## Ga2TeSe (space group P3m1), sheet, 2 layers
revPBE+D3(BJ) results
effective mass of electrons: 0.16 m0

## tetragonal Li2Mg3As2S (space group P4/mmm), substitutional antimony on the arsenic site, 1 out of 8
DFT-PBE results
density of states within about 0.4 eV of the Fermi energy: 0.168 states/eV per atom

## monoclinic Ge7S2SeTe4 (space group Cm), neutral germanium monovacancy (site 3 of 7), 42-atom host supercell, chemical potentials taken from the elemental phases
PET-OMat-S (machine-learned potential) results
ΔE_f: 0.29 eV

## wurtzite aluminum nitride, substitutional carbon on the nitrogen site, 1 out of 18
PBE+D3 results
M_tot per cell: 1 Bohr magnetons
maximum site-projected spin moment: 0.176 Bohr magnetons